DFT results

- HgAg₂GeTe₂S₂ (No. 5), Sb substitutional on Te (Sb_Te): the study of a defect (r2SCAN+rVV10, against HSE06's band edges) defect formation enthalpy at mid-gap EF under the growth conditions most favourable to the defect 0.60 eV
- ZnN₆ (No. 14), C substitutional on N (C_N): the study of a defect (r2SCAN+rVV10, against HSE06's band edges) defect formation enthalpy at mid-gap EF under the growth conditions most favourable to the defect 0.16 eV
- MgCd3Te4 (P-43m), Li on Mg's site: the study of a defect (r2SCAN+rVV10, against HSE06's band edges, with one trapped carrier's self-interaction removed) defect formation enthalpy at mid-gap EF under the growth conditions most favourable to the defect 0.21 eV
- Ag₃NSeO₃ (No. 161), Ti substitutional on Ag (Ti_Ag): the study of a defect (r2SCAN, against HSE06's band edges) defect formation enthalpy at mid-gap EF under the growth conditions most favourable to the defect 2.70 eV
- CuAu-type In₀.₅Ga₀.₅P, Mn substitutional on In (Mn_In): the study of a defect (r2SCAN, against HSE06's band edges) defect formation enthalpy at mid-gap EF under the growth conditions most favourable to the defect 0.48 eV
- ordered AlSb₀.₅As₀.₅ (No. 122), vanadium substitutional on Al: the study of a defect (r2SCAN+rVV10, against HSE06's band edges) defect formation enthalpy at mid-gap EF under the growth conditions most favourable to the defect 1.34 eV
- eulytine (Bi₄Si₃O₁₂), Br in an interstitial position (Brᵢ): the study of a defect (r2SCAN, against HSE06's band edges) defect formation enthalpy at mid-gap EF under the growth conditions most favourable to the defect 2.44 eV, ΔEf of the interstitial (EF at mid-gap, μ of the pure element) 1.36 eV
- Sn₂Te₅ (No. 12), O in an interstitial position (Oᵢ): the study of a defect (r2SCAN+rVV10, against HSE06's band edges) defect formation enthalpy at mid-gap EF under the growth conditions most favourable to the defect 1.41 eV, ΔEf of the interstitial (EF at mid-gap, μ of the pure element) -1.23 eV
- BaTeS₃ (No. 62), Rb substitutional on Ba (Rb_Ba): the study of a defect (r2SCAN+rVV10, against HSE06's band edges) defect formation enthalpy at mid-gap EF under the growth conditions most favourable to the defect -0.24 eV, defect formation energy at mid-gap on the lowest-energy site under the most favorable growth conditions -0.24 eV
- tetragonal SiS₂, Fe substitutional on Si (Fe_Si): the study of a defect (r2SCAN, against HSE06's band edges) defect formation enthalpy at mid-gap EF under the growth conditions most favourable to the defect 0.74 eV
- AlBaBO₄ (No. 8), Co substitutional on Al (Co_Al): the study of a defect (r2SCAN, against HSE06's band edges) defect formation enthalpy at mid-gap EF under the growth conditions most favourable to the defect 0.86 eV
- Pr₂NBr₂Cl (No. 72), H in an interstitial position (Hᵢ): the study of a defect (r2SCAN+rVV10, against HSE06's band edges) defect formation enthalpy at mid-gap EF under the growth conditions most favourable to the defect 0.69 eV
- Bi₂TeO₆ (No. 64), Zr substitutional on Te (Zr_Te): the study of a defect (r2SCAN, against HSE06's band edges) defect formation enthalpy at mid-gap EF under the growth conditions most favourable to the defect 1.55 eV
- Ru₂Si₃ (No. 60), Co in an interstitial position (Coᵢ): the study of a defect (r2SCAN, against HSE06's band edges) defect formation enthalpy at mid-gap EF under the growth conditions most favourable to the defect 1.33 eV, ΔEf of the interstitial (EF at mid-gap, μ of the pure element) 0.85 eV
- Y3AlO6 (Cmc21), interstitial F: the study of a defect (r2SCAN, against HSE06's band edges) defect formation enthalpy at mid-gap EF under the growth conditions most favourable to the defect 0.51 eV, ΔEf of the interstitial (EF at mid-gap, μ of the pure element) -2.99 eV
- Hg₂MgS₃ (No. 44), Co in an interstitial position (Coᵢ): the study of a defect (r2SCAN+rVV10, against HSE06's band edges) defect formation enthalpy at mid-gap EF under the growth conditions most favourable to the defect 0.85 eV, ΔEf of the interstitial (EF at mid-gap, μ of the pure element) 0.19 eV
- zinc-blende CdTe (No. 216), H in an interstitial position (Hᵢ): the study of a defect (r2SCAN, against HSE06's band edges) defect formation enthalpy at mid-gap EF under the growth conditions most favourable to the defect 1.75 eV
- pyrochlore Sc₂Ge₂O₇, As in an interstitial position (Asᵢ): the study of a defect (r2SCAN, against HSE06's band edges) defect formation enthalpy at mid-gap EF under the growth conditions most favourable to the defect 6.71 eV, ΔEf of the interstitial (EF at mid-gap, μ of the pure element) 6.71 eV
- clinoenstatite (MgSiO3) (P21/c), interstitial Zn: the study of a defect (r2SCAN, against HSE06's band edges) defect formation enthalpy at mid-gap EF under the growth conditions most favourable to the defect 2.42 eV, ΔEf of the interstitial (EF at mid-gap, μ of the pure element) 2.42 eV
- TeS₂ (No. 166), H in an interstitial position (Hᵢ): the study of a defect (r2SCAN+rVV10, against HSE06's band edges) defect formation enthalpy at mid-gap EF under the growth conditions most favourable to the defect -0.02 eV
- corundum-type Ta₂Mg₄O₉, Co in an interstitial position (Coᵢ): the study of a defect (r2SCAN, against HSE06's band edges) defect formation enthalpy at mid-gap EF under the growth conditions most favourable to the defect 1.62 eV, ΔEf of the interstitial (EF at mid-gap, μ of the pure element) 1.62 eV
- BeCN₂ (No. 119), As in an interstitial position (Asᵢ): the study of a defect (r2SCAN, against HSE06's band edges) defect formation enthalpy at mid-gap EF under the growth conditions most favourable to the defect 6.18 eV, ΔEf of the interstitial (EF at mid-gap, μ of the pure element) 6.18 eV
- NbSb3O8 (P1), Ge on Sb's site: the study of a defect (r2SCAN, against HSE06's band edges) defect formation enthalpy at mid-gap EF under the growth conditions most favourable to the defect 1.93 eV
- monoclinic ScBiO₃, Mg in an interstitial position (Mgᵢ): the study of a defect (r2SCAN, against HSE06's band edges) defect formation enthalpy at mid-gap EF under the growth conditions most favourable to the defect 2.38 eV, ΔEf of the interstitial (EF at mid-gap, μ of the pure element) -1.43 eV